Simulation summary

TaMo2Se2Te4 [P3m1, trigonal] was studied in r2SCAN+rVV10, where its electronic DOS in a window of about ±0.2 eV centered on the Fermi energy equals 0.428 states/eV per atom.
Ti2Fe2RhPdAl2 [P-4m2, tetragonal] was studied in AM05 (remark: doubtful), where its electronic DOS in a window of about ±0.2 eV centered on the Fermi energy equals 0.533 states/eV per atom.
Within DFT (r2SCAN), IrCo4Ni2 [R3m, rhombohedral] is found to have an electronic DOS in a window of about ±0.2 eV centered on the Fermi energy of 0.936 states/eV per atom, a spin polarization near the Fermi level of -59.53 % and a largest single-site spin moment (m_max) of 1.957 μ_B.
Within rev-vdW-DF2, Ta2Ti2WRu3 [P4mm, tetragonal] is found to have an electronic DOS in a window of about ±0.2 eV centered on the Fermi energy of 0.494 states/eV per atom.
RhCu [I41/amd] was studied in optPBE-vdW, where its electronic DOS in a window of about ±0.2 eV centered on the Fermi energy equals 1.417 states/eV per atom, its mean Fermi velocity ⟨vF⟩ equals 1.996 10⁵ m/s, its polycrystalline shear modulus in the Voigt-Reuss-Hill approximation equals 65.81 GPa, its Young's modulus (Voigt–Reuss–Hill average) equals 176.5 GPa, its elastic stiffness constant C11 equals 231.4 GPa and its elastic stiffness constant C12 equals 160.9 GPa.
Within WC, cubic columbium carbide is found to have an electronic DOS in a window of about ±0.2 eV centered on the Fermi energy of 0.361 states/eV per atom and a mean Fermi velocity ⟨vF⟩ of 8.155 10⁵ m/s.
BaCu2GaS4 [I-42m, tetragonal] was studied in DFT-PBEsol, where its electronic DOS in a window of about ±0.2 eV centered on the Fermi energy equals 0.450 states/eV per atom.
Within hybrid DFT (HSE06), Hf4S [Pm-3m] is found to have an electronic DOS in a window of about ±0.2 eV centered on the Fermi energy of 0.422 states/eV per atom.
YNiGe2 [Cmcm, orthorhombic] was studied in DFT-PBEsol, where its electronic DOS in a window of about ±0.2 eV centered on the Fermi energy equals 0.411 states/eV per atom.
Within TM, Fe5Pt2 [C2/m, monoclinic] (same cell size and shape as Fe5Co2) is found to have an electronic DOS in a window of about ±0.2 eV centered on the Fermi energy of 0.986 states/eV per atom, a spin polarization near the Fermi level of 6.85 % and a largest single-site spin moment (m_max) of 2.454 μ_B.
Ta2Nb7 [C2/m, monoclinic] (pressure: 2 GPa) was studied in r2SCAN+rVV10, where its electronic DOS in a window of about ±0.2 eV centered on the Fermi energy equals 1.349 states/eV per atom.
Y2NiAl4Ge2 [I4/mmm] (-3.6% biaxial strain in the (110) plane, other dimensions held) was studied in DFT (r2SCAN) (remark: doubtful), where its electronic DOS in a window of about ±0.2 eV centered on the Fermi energy equals 0.316 states/eV per atom.
Within DFT (LDA), NbZrSTe3 [P3m1] is found to have an electronic DOS in a window of about ±0.2 eV centered on the Fermi energy of 0.745 states/eV per atom.
Within SOGGA11, Pt5Pd2Zn [I4/mmm, tetragonal] (under biaxial strain of +1.2% in the (100) plane) is found to have an electronic DOS in a window of about ±0.2 eV centered on the Fermi energy of 1.015 states/eV per atom.
Within r2SCAN+D3(BJ), CaCuO2 [Cmmm, orthorhombic] (under biaxial strain of -3% in the (010) plane) is found to have an electronic DOS in a window of about ±0.2 eV centered on the Fermi energy of 0.269 states/eV per atom, a total energy per atom referenced to zero strain of 20.50 meV atom⁻¹ and an average in-plane normal stress (+ tensile, − compressive) of -9.986 GPa.
Within BEEF-vdW, Zr6In2N [P4/mmm] (+1% uniaxial strain along [110]) is found to have an electronic DOS in a window of about ±0.2 eV centered on the Fermi energy of 1.025 states/eV per atom.
Zr2Pt3 [I4/mmm, tetragonal] was studied in SCAN+rVV10, where its electronic DOS in a window of about ±0.2 eV centered on the Fermi energy equals 0.459 states/eV per atom.
Within DFT-PBEsol, Ru3NiSi4 [R3, rhombohedral] (same cell size and shape as Fe3NiSi4) is found to have an electronic DOS in a window of about ±0.2 eV centered on the Fermi energy of 0.589 states/eV per atom.
Within hybrid DFT (HSE06), MoHf2Se3Te3 [P3m1] is found to have an electronic DOS in a window of about ±0.2 eV centered on the Fermi energy of 0.153 states/eV per atom.
VCrPt6 [P4/mmm, tetragonal] (under biaxial strain of +1.5% in the (001) plane) was studied in hybrid DFT (HSE06) (remark: doubtful: the cells may be in different spin or electronic states, so their differences needn't come from the stated change), where its electronic DOS in a window of about ±0.2 eV centered on the Fermi energy equals 0.515 states/eV per atom, its spin polarization near the Fermi level equals 34.93 %, its largest single-site spin moment (m_max) equals 3.528 μ_B, its total energy per atom referenced to zero strain equals -4.624 meV atom⁻¹ and its average in-plane normal stress (+ tensile, − compressive) equals 4.149 GPa.
Within DFT (r2SCAN), BaSn2 [P6/mmm] is found to have an electronic DOS in a window of about ±0.2 eV centered on the Fermi energy of 0.492 states/eV per atom.
Sc4PTe4 [I4/m, tetragonal] was studied in vdW-DF-C09, where its electronic DOS in a window of about ±0.2 eV centered on the Fermi energy equals 0.457 states/eV per atom.
Within TM, ScAg5 [C2/m] is found to have an electronic DOS in a window of about ±0.2 eV centered on the Fermi energy of 0.474 states/eV per atom.
Within DFT (r2SCAN), FeCo2Sn [P4/mmm, tetragonal] (under biaxial strain of -0.8% in the (001) plane) is found to have an electronic DOS in a window of about ±0.2 eV centered on the Fermi energy of 0.258 states/eV per atom, a mean Fermi velocity ⟨vF⟩ of 6.315 10⁵ m/s, a spin polarization near the Fermi level of 12.99 %, a largest single-site spin moment (m_max) of 3.149 μ_B, a total energy per atom referenced to zero strain of 1.389 meV atom⁻¹ and an average in-plane normal stress (+ tensile, − compressive) of -1.956 GPa.